Simulation summary

With RPBE + dilute-defect thermodynamics, we obtain for interstitial Si in RhSi (space group Pnma) (remark: not checked against measurements; may not be converged with the cell's size; may depend on the cell's size) an effective formation energy at low temperature (stoichiometric crystal) of 2.64 eV.